Simulation summary

HgIn2Se4 (Aem2) was studied in DFT-PBE, where its conduction-band effective mass equals 0.08 m_0.